Calculations on HfGeTe<sub>4</sub> in Cmc2<sub>1</sub> with r²SCAN+rVV10 yield a lightest in-plane hole effective mass of 0.29 m_0 and a maximum-to-minimum intralayer m<sub>h</sub>* ratio of 3.0.
Calculations on HfGe<sub>2</sub>Te<sub>5</sub> in Cmcm with r²SCAN+rVV10 yield a lightest in-plane hole effective mass of 0.11 m_0 and a maximum-to-minimum intralayer m<sub>h</sub>* ratio of 3.0.